Compound; Symmetry; Case; Theory; Remark; Result
CuPt-ordered GaInP2; R3m; -; r2SCAN; -; "κph,a (300 K, r2SCAN BTE) 45.66 W/m·K; lattice thermal conductivity along the b axis at room temperature (BTE, r2SCAN) 45.66 W/m·K; c-axis phonon thermal conductivity κph at room temperature (Boltzmann transport equation, r²SCAN meta-GGA) 42.27 W/m·K; MFP below which phonons contribute 50% of κ_lat at room temperature (r²SCAN, BTE) 332.8 nm; isotope-pure κph at room temperature, averaged over directions (BTE, r2SCAN) 45.72 W/m·K; four-phonon scattering rate of heat-carrying phonons normalized to their total rate at room temperature (Boltzmann equation, r2SCAN functional) 20.1 %"
B2CaO6Ti; R-3; -; an independent-particle absorption spectrum (r²SCAN, shifted to HSE06's gap); -; "calculated optical absorption edge minus bandgap 0.01 eV; birefringence at a wavelength of 589 nm 0.115; refractive index at 589 nm 1.93"
MnFeGa; Pnma; -; r²SCAN+DMFT at 600 K with a fixed double counting, paramagnetic, from the conductivity under 0.5 eV; -; DMFT plasma energy from the partial conductivity sum rule with a cutoff of 0.5 eV 3.64 eV
MgCdSe2; Pna21; temperature: 300; r²SCAN+rVV10; -; c-axis phonon thermal conductivity κph at room temperature (Boltzmann transport equation, r²SCAN meta-GGA) 4.63 W/m·K
mitrofanovite Pt3Te4; R-3m; -; r²SCAN+rVV10; -; formation energy per atom -0.41 eV atom⁻¹
cryolite-type CuF6Na3; -; -; r²SCAN+U; -; K0 55 GPa
Li2Se3Sn; Cc; -; r2SCAN; -; K0 28 GPa
Cu6DyNaO8; Pm-3; -; r²SCAN+U; with a line 87% as strong at 398 cm⁻¹; position of the strongest infrared absorption line 518 1/cm
(1 1 0) InLu3S6 surface; Cmc21; -; r²SCAN+rVV10; -; specific surface energy 0.67 J m⁻²
eta2-AlCu; C2/m; -; PBEsol; -; 300 K nanowire resistivity for a square cross section 8 nm on a side 17.0 micro-ohm cm
gallium(I) bromide; Cmcm; -; r²SCAN+rVV10; -; V/N 26.4 Å³ per atom
Cu2CdSiTeS3; Cm; (010) surface; r2SCAN; -; specific surface energy 0.48 J m⁻²
(2 0 1) Pd2PrSn4 surface; Cmcm; -; r²SCAN+rVV10; -; specific surface energy 1.10 J m⁻²
CoCs2O4Si; Cmc21; -; r²SCAN+U; -; formation energy per atom -2.26 eV atom⁻¹
BaFMgSb; P4/nmm; -; r2SCAN; -; phonon thermal conductivity κph in the direction where it is highest, from the Boltzmann equation with r2SCAN at room temperature 4.31 W/m·K
Ga4Se7Sr; Pmn21; -; HSE06; -; calculated smallest direct band-gap energy Eg,dir 2.76 eV